With DFT-HSE06, we obtain for CuIrLi₄ (space group I422) a calculated band gap of 0.00 eV. With r²SCAN+SOC, we obtain for HfSSe (space group P2₁/m) a calculated band gap of 0.92 eV. With DFT-HSE06, we obtain for LuK₃Br₆ (space group C2/m) (on the lattice of K3LaBr6) a calculated band gap of 5.31 eV. Calculations on InYKCsCl₆ (space group R3) with DFT-HSE06 yield a calculated band gap of 4.36 eV. With DFT-PBEsol, we obtain for hexagonal tungsten disilicide (space group P6₂22) (+0.5% uniaxial strain along [1-100]) a calculated band gap of 0.00 eV. Experimentally, WSi2 (hexagonal, P6222) has a band gap of 0.4 eV (film, resistivity vs temperature). With DFT-HSE06, we obtain for AlMoN₂ (space group P3m1) a calculated band gap of 0.00 eV. With DFT-HSE06, we obtain for WZr₄ (space group I4/m) (on the lattice of Ta4W) a calculated band gap of 0.00 eV. Calculations on NaC₂S₂ (space group C2/m) with AM05 yield a calculated band gap of 1.27 eV.